Simulation summary

When ordered Mg0.5Zn0.5Se0.75Te0.25 in P3m1 is calculated with PBE0, the calculated bandgap is 2.3 eV. We ran MACE-MPA-0 (machine-learned potential) on Au2GeO2 in C2/c and found that its shear modulus (VRH average) is 17.15 GPa, its VRH Young's modulus is 46.70 GPa, its ν (Hill average) is 0.362, its longitudinal acoustic velocity (polycrystalline average) is 2.800 km/s, its polycrystalline transverse sound velocity is 1.303 km/s and its elastic Debye temperature θD is 171.9 K. We ran PBEsol on KCuVN2 in P-4m2 and found that its unit-cell edge length a is 3.485 Å, its unit-cell edge length c is 6.129 Å, its density is 4.051 g/cm³ and its mean nearest-neighbour distance is 2.130 Å. When GaAlNP in Pmc21 (-0.75% biaxial strain in the (001) plane) is calculated with SevenNet-l3i5 (machine-learned potential), the energy relative to the unstrained structure is 0.790 meV/atom and the mean in-plane stress σ∥ (positive = tensile) is -1.132 GPa.